Calculated properties

With rev-vdW-DF2, we obtain for CH$_{3}$C(ads) → CH$_{3}$(ads) + C(ads) on Ru(0001) (remark: a stray imaginary mode, so a lower structure may lie near) a C-C distance in the transition state (breaking bond) of 2.08 Å, a magnitude of the transition state's imaginary frequency (rigid slab) of 429 cm-1, a net Bader charge on the adsorbate in the transition state of -0.59 e and a zero-point correction to the forward barrier of -0.07 eV.